Computed values

Compound	Space group	System	Theory	Remark	Result
ordered Al0.75Ga0.25P0.25As0.25Sb0.5	Amm2	-	r2SCAN	-	ρ 4.106 g/cm^3; nearest-neighbor distance averaged over all atoms 2.490 Å; length of lattice vector a 4.150 Å; b-axis length 8.293 Å; c-axis length 11.75 Å; mean interatomic distance between gallium and its 4 nearest neighbouring atoms 2.545 Å
ordered Sn0.25Si0.75S2	P-4	-	r2SCAN	-	mean atomic volume 23.8 Å³/atom
LuCoF6	R-3	-	PET-OMat-S (machine-learned potential)	without LO-TO splitting	ω_max(Γ) 613 cm⁻¹
GeTe2	P3_121	-	HSE06	without LO-TO splitting	ω_max(Γ) 236 cm⁻¹
NbZnCu4	F-43m	-	PBEsol	-	bulk modulus K 168 GPa
ZrTiZnIn	P4mm	-	HISS	without LO-TO splitting	ω_max(Γ) 222 cm⁻¹
BaNiBr6	R-3m	-	PBEsol	-	ΔHf -1.09 eV/atom
MgIn3O	Pm-3m	-	HSE06	-	calculated bandgap energy 0.00 eV
Co2Si2Ge	P-3m1	-	HSE06	-	mean atomic volume 12.1 Å³/atom
SrGeSSe	P4/mmm	-	PBEsol	-	me* 0.17 m_e
V5W3	Cmmm	constrained to the Ta5W3 lattice	HSEsol	-	density of states within about 0.2 eV of the Fermi energy 1.175 states/eV per atom
NaLiMgS2	P3m1	-	vdW-DF2	doubtful	mh* (harmonic average over directions) 1.110 m_e
RhAlCl6	C2	-	mBEEF	doubtful	me* 4.47 m_e
CaYAg2Ge2	P-3m1	-	HSEsol	without LO-TO splitting	ω_max(Γ) 209 cm⁻¹
Al5InAs6	P-31m	-3% [1-100] uniaxial strain	r2SCAN	-	density of states within about 0.4 eV of the Fermi energy 0.254 states/eV per atom; E(ε) − E(0) 5.605 meV per atom; uniaxial stress (+ tensile, − compressive) -2.990 GPa
ordered In0.2Ga0.6Al0.2Sb	R3m	under biaxial strain of -2% in the (0001) plane	GAM	-	E(ε) − E(0) 8.086 meV per atom; mean in-plane stress σ∥ (positive = tensile) -1.937 GPa
Mg2BeBN3	P6_3/mmc	-	SevenNet-0 (machine-learned potential)	-	second-order elastic constant C44 31.86 GPa; Hill-averaged Poisson ratio 0.337; isotropic aggregate VP 8.622 km/s; aggregate shear-wave velocity VS 4.275 km/s; Debye temperature ΘD from the average sound velocity 644.7 K
CuTlTe2	I-42d	-0.5% biaxial strain in the (001) plane	r²SCAN+SOC	-	mean atomic volume 31.2 Å³/atom
ordered Sr0.8Ca0.2S	I4/mmm	-	r²SCAN+D4	doubtful	me* 0.42 m_e
Mg3Cu6AlGa2	C2/m	-	PBEsol	-	ΔHf -0.12 eV/atom
orthorhombic VIr	-	-1.5% [100] uniaxial strain	HSE06	without LO-TO splitting	ω_max(Γ) 403 cm⁻¹
Ta4CoSi	I422	-	PBEsol	-	mean atomic volume 15.5 Å³/atom
Hg3ZnSe4	I-42m	-	MACE-MPA-0 (machine-learned potential)	-	ΔHf -0.33 eV/atom
CuInAl3GaO8	R3m	-1.5% biaxial strain in the (0001) plane	HSE06	-	length of lattice vector a 5.724 Å; c-axis length 14.69 Å; ρ 5.462 g/cm^3; nearest-neighbor distance averaged over all atoms 1.920 Å; minimum first-shell distance around O 1.877 Å; largest O–ligand distance in the first coordination shell 2.035 Å